Simulation summary

| Crystal | Symmetry | Theory | Incompressibility [GPa] |
|---|---|---|---|
| ordered MgSn<sub>0.25</sub>Ge<sub>0.25</sub>Si<sub>0.5</sub>N<sub>2</sub> | #1 | PET-OMAD-S (machine-learned potential) | 153 |
| TiNbRu2 | P4/mmm | PET-OMat-S (machine-learned potential) | 217 |
| Sn3Si5Ge4 | P31m | MACE-MPA-0 (machine-learned potential) | 66 |
| Ir4Pt2NiPdSi8 | Cm | PET-OMat-S (machine-learned potential) | 188 |